First-principles data

DFT-PBEsol gives the (110) surface of Fr2NaInF6 (Fm-3m) (6.4 Å film) an ionization energy of 7.45 eV.
DFT-PBEsol gives a Se-on-S substitution in a sheet of ZrS<sub>2</sub> (zirconium disulfide) (3.12% Se-doped) an ionization energy of 6.34 eV.